{"compound": "Mn(SO₄)F", "space_group": "P-1", "method": "r2SCAN+U", "single-crystal elastic constant C11 [GPa]": 137, "single-crystal elastic constant C12 [GPa]": 28.4, "single-crystal elastic constant C13 [GPa]": 36.4, "single-crystal elastic constant C22 [GPa]": 80.1, "single-crystal elastic constant C23 [GPa]": 24.3, "single-crystal elastic constant C33 [GPa]": 110}